DFT results

With LDA, we obtain for a SrTiO<sub>3</sub>-based perovskite alloy with 1 Ca on the Sr sublattice and 1 Zr on the Ti sublattice per 8 formula units (one SQS supercell relaxed to zero stress, P1 symmetry, pseudocubic a ≤ b ≤ c) (remark: not checked against measurements; the perovskite cell's tilts and polarity may come from its cation order) a mean octahedron–anion–octahedron bond angle of 164.6 deg and a largest deviation of α, β or γ from 90° of 0.1 deg.